## a-SiO₂ (4.1 OH/nm²), reaction O-H* + Hf(NMe2)4 → O-Hf(NMe2)3* + HNMe2 (Hf(NMe2)4 = tetrakis(dimethylamido)hafnium) at a full inhibitor layer of butyl(dimethylamino)dimethylsilane (bound by SiMe2(nBu)(NMe2) + H* → SiC6H15* + C2H7N; 2.1 per nm²), less one molecule per cell,, 1.45 nm² cell
HSE06-D3(BJ)//r2SCAN+rVV10 results
remark: not checked against measurements; one patch of a glass that a learned potential made; the slab has a lower form
reaction energy (from the separated reactants to the adsorbed products): -2.07 eV
reaction energy (from the separated reactants to the separated products): -1.75 eV

## reactant complex of the gas-phase oxidative addition Rh(C2H4)Cp + CH3CH2I → Rh(C2H4)(C2H5)CpI, singlet
ωB97X-D3(BJ) results
entropy at 298 K and 1 bar relative to the separated reactants: -171.9 J/(mol K)
total Hirshfeld charge on the first reactant's atoms: -0.16 e

## hydrogenated amorphous silicon carbonitride (SiCN:H) with 39% H (modelled as Si36N22C28H54), reaction Si-C + NH3 → Si-NH2 + H-C of one molecule with one Si-C bond, at one 1.89 Å bond picked for a low product, with the attacked Si bonded to 1 H, 1 N and 2 C, and the leaving C to 1 H and 3 Si at angles of 90°, 110° and 146° to the bond
r2SCAN+rVV10 results
remark: not checked against measurements; the glass is a bond-switching model
energy of the molecule beside the bond before it reacts (relative to the free gas and the empty glass): -0.45 eV

## complex formed between RhCl(PF₃)₂ and SiH₃ prior to the gas-phase abstraction yielding Rh(PF₃)₂ and SiH₃Cl, doublet
ωB97X-D3(BJ) results
Rh-Cl distance (bond that the reaction breaks): 2.28 Å
Rh-Cl Mayer bond order (bond that the reaction breaks): 0.94
Si-Cl distance (bond that the reaction forms): 3.10 Å
Si-Cl Mayer bond order (bond that the reaction forms): 0.07

## h-BN-like layered hexagonal ZnO (layers held flat), clamped to the wurtzite phase's (0001) plane at -3% biaxial strain
r2SCAN+rVV10 results
effective coordination number of Zn: 3.0
mean bond length of Zn: 1.807 Å
effective coordination number of O: 3.0
mean bond length of O: 1.807 Å

## [Te(HPO₄)(OH)₅]- in aqueous media, octahedral, singlet, ligand bound by 1 phosphoryl O, protonated at phosphoryl O; ligand, in any protonation state: phosphate
ωB97M-V/SMD//B3LYP-D4 with no outer waters results
intrinsic atomic orbital charge on Te: 2.82 e
intrinsic atomic orbital charge on the HPO4 ligand: -1.46 e
mean intrinsic atomic orbital charge per hydroxide ligand: -0.47 e
intrinsic atomic orbital charge on the most positive H: 0.418 e

## amorphous mixed oxide of indium, gallium and zinc in the atomic proportions 2:1:1, In atom (bonded to 6 O at 2.17 to 2.59 Å), defect-free, quenched sample 7
r2SCAN with semicore states results
remark: such values missed their lab check, which had only other elements; a learned potential made the glass
quadrupole coupling C_Q of ¹¹⁵In: 178 MHz

## a-InGaZnO₄ (low density, 4.75 g/cc), O atom (bonded to 2 In and 1 Ga; 2.34 Å from the defect) at interstitial H (charge +1; as a hydroxyl; nearest metals In at 2.5 Å, In at 2.6 Å, In at 2.7 Å, Zn at 2.9 Å and Ga at 3.2 Å)
HSE06 on r2SCAN geometries results
remark: such values missed their lab check; a learned potential made the glass
quadrupole coupling C_Q of ¹⁷O: 5.19 MHz